With PBEsol, we obtain for H diffusion along the Σ5 (310)[001] symmetric tilt grain boundary in fcc Al (remark: the same calculation in r2SCAN missed its lab check) an E_seg relative to the most stable bulk Al site (negative = bound) of -0.26 eV.